Simulation summary

crystal, case, method, remark, log10 of the rate constant of crossing the barrier in s⁻¹ (400 °C), log10 of the rate constant of crossing the barrier in s⁻¹ (600 °C), log10 of the rate constant of crossing the barrier in s⁻¹ (800 °C), log10 of the rate constant of crossing the barrier in s⁻¹ (1000 °C)
"otherwise clean Si(001)-2×1, with its top layer of Ge", "reaction CH(CH3)2* → H* + C3H6(g) (β-hydride elimination; the group's β H atom goes to a surface Ge atom that is two bonds from its site) at the two atoms of one dimer (Ge-CH(CH3)2 and Ge-H), A_cell = 2.36 nm²", transition-state theory on r²SCAN+rVV10, "not checked against measurements; a spin crossing wasn't calculated; a state with two lone dangling bonds may have a lower, spin-polarized form; the products lie above the transition state", 1.1, 3.9, 5.7, 6.9